At the PBE0@PBE level, Al₄P₂AsSb (Cm) (+3% uniaxial deformation along [010]) shows a calculated smallest direct gap of 2.286 eV.